Simulation summary

Calculations on Nb at the Σ17 (530)[001] symmetric tilt grain boundary in bcc Mo (substituting for Mo 3.6 Å from the boundary plane, one solute atom per 0.87 nm²) with r2SCAN (remark: this method missed its lab check) yield a dopant or impurity segregation energy, bulk Mo substitutional site as zero (negative if trapped) of 0.12 eV.